Simulation summary

SCAN+rVV10 gives Ga4P3As (space group P3m1) (+1% biaxial strain in the (11-20) plane, other dimensions held) an energy difference ΔE with respect to the unstrained lattice of 3.329 meV per atom and an average in-plane normal stress (+ tensile, − compressive) of 2.045 GPa.
r2SCAN meta-GGA predicts that chalcopyrite MgSiAs2 (space group I-42d) (-2% (110) biaxial strain) has an energy difference ΔE with respect to the unstrained lattice of 6.485 meV per atom and an average in-plane normal stress (+ tensile, − compressive) of -2.183 GPa.
PET-OMAD-S (machine-learned potential) predicts that MnP-type NiSi (space group Pnma) (under uniaxial strain of -3% in the [001] direction) has an energy difference ΔE with respect to the unstrained lattice of 3.160 meV per atom and a uniaxial stress (tension positive) of -2.834 GPa.
PET-OMAD-S (machine-learned potential) gives ordered Sn0.875Si0.125 (space group R3m) (+1.5% (11-20) biaxial strain) an energy difference ΔE with respect to the unstrained lattice of 3.580 meV per atom and an average in-plane normal stress (+ tensile, − compressive) of 1.161 GPa.
DFT (PBEsol) gives Zn2GeSiN4 (space group I-42m) (under uniaxial strain of -1% in the [001] direction) an energy difference ΔE with respect to the unstrained lattice of 0.739 meV per atom and a uniaxial stress (tension positive) of -1.931 GPa.
r2SCAN meta-GGA predicts that Li2AgAsS4 (space group I-42m) (+1.5% biaxial strain in the (100) plane) has an energy difference ΔE with respect to the unstrained lattice of 1.186 meV per atom and an average in-plane normal stress (+ tensile, − compressive) of 0.615 GPa.
DFT (PBEsol) gives ordered CaS0.5Se0.5 (space group P4/mmm) (-0.75% (001) biaxial strain) an energy difference ΔE with respect to the unstrained lattice of 1.256 meV per atom and an average in-plane normal stress (+ tensile, − compressive) of -1.117 GPa.
PET-OMat-S (machine-learned potential) gives PtSi4C4Sn (space group P3m1) (+1.5% (11-20) biaxial strain) an energy difference ΔE with respect to the unstrained lattice of 6.464 meV per atom and an average in-plane normal stress (+ tensile, − compressive) of 5.249 GPa.
DFT (PBEsol) gives ordered Ga0.5Al0.5P (space group P-4m2) (+0.5% (001) biaxial strain) an energy difference ΔE with respect to the unstrained lattice of 0.370 meV per atom and an average in-plane normal stress (+ tensile, − compressive) of 0.657 GPa.
r2SCAN meta-GGA gives CdMgSTe (space group P3m1) (+1% strain along [0001], no Poisson relaxation) an energy difference ΔE with respect to the unstrained lattice of 0.723 meV per atom and a uniaxial stress (tension positive) of 0.788 GPa.
r2SCAN+D3(BJ) predicts that PtSr2H4 (space group I4/mmm) (-1% (001) biaxial strain) has an energy difference ΔE with respect to the unstrained lattice of 0.924 meV per atom and an average in-plane normal stress (+ tensile, − compressive) of -1.049 GPa.
PBEsol+D3 predicts that SnCaKRbO4 (space group P2/m) (+1.5% (001) biaxial strain) has an energy difference ΔE with respect to the unstrained lattice of 4.174 meV per atom and an average in-plane normal stress (+ tensile, − compressive) of 2.894 GPa.
GFN1-xTB (tight binding) predicts that Al4P2AsSb (space group Amm2) (+0.75% (001) biaxial strain) has an energy difference ΔE with respect to the unstrained lattice of 0.661 meV per atom and an average in-plane normal stress (+ tensile, − compressive) of 0.639 GPa.
r2SCAN meta-GGA gives ZnCdSSe (space group P3m1) ((0001) biaxial strain, ε∥ = -2.4%, ε⊥ = 0) an energy difference ΔE with respect to the unstrained lattice of 12.64 meV per atom and an average in-plane normal stress (+ tensile, − compressive) of -3.690 GPa.
r2SCAN meta-GGA predicts that GaB2P3 (space group P3m1) (-0.8% (0001) biaxial strain) has an energy difference ΔE with respect to the unstrained lattice of 1.827 meV per atom and an average in-plane normal stress (+ tensile, − compressive) of -2.499 GPa.
r2SCAN+rVV10 predicts that AlB2-type YSi2 (+3.6% strain along [1-100], no Poisson relaxation) (remark: doubtful) has an energy difference ΔE with respect to the unstrained lattice of 6.307 meV per atom.